First-principles data

Within PET-OMat-S (machine-learned potential), BaTeS3 (space group Pnma) is found to have an E_form of -0.9 eV atom⁻¹.

Y4SiPSe2 (space group P2/m) was studied in r²SCAN, where its V/N equals 24 Å^3/atom.

A neutral Zr vacancy in Ba2ZrGeO6 (space group Fm-3m) (40-atom cell) was studied in GGA-PBEsol (remark: doubtful: the moment doesn't fit the electron count, so bands are partly filled on this k-mesh), where its net μ_spin per cell equals 3.333 Bohr magnetons and its largest single-site spin moment (m_max) equals 0.277 Bohr magnetons.

YScSi (space group I4/mmm) was studied in r²SCAN, where its E_form equals -0.7 eV atom⁻¹.

Within DD-PBE0, WSnO5 (space group C2) is found to have a computed widest DOS gap near the Fermi level E_F of 3.948 eV and a computed occupied-unoccupied gap of 3.948 eV.

Within r²SCAN, the point defect Sc_Fe in linzhiite (iron disilicide) (doped with 12.5% scandium) (remark: doubtful) is found to have a density of states within about 0.4 eV of the Fermi energy of 0.314 states/eV per atom, a spin polarisation in the vicinity of the Fermi level of 17.31 %, a net μ_spin per cell of 4.24 Bohr magnetons and a largest single-site spin moment (m_max) of 1.108 Bohr magnetons.

Within r²SCAN, a (010) film of Ba5ZnIn2 (about 7 Å thick (on the ordered crystal's own axes), with La for the outermost Ba) is found to have a WF of 2.5 eV.

Within DFT-LDA, Al3Ga2P5 (space group Cm) is found to have a strong-absorption onset (α = 10 μm⁻¹) of 2.962 eV, a reflectance at 589 nm of 31.38 %, a real part of the complex refractive index at 589 nm of 3.547, an optical extinction coefficient at a wavelength of 589 nm of 0.008, a real part of the complex refractive index at 193 nm of 1.190 and an optical extinction coefficient at a wavelength of 193 nm of 2.761.